DFT results

Crystal & Space group & Case & Method & Total magnetic moment per atom [μ_B/atom] \\
\hline
neptunium gold silicide (NpAu2Si2) & I4/mmm & - & HSE06 & 0.79 \\
PuB12 & Fm-3m & +2% uniaxial strain along [001] & r²SCAN & 0.34 \\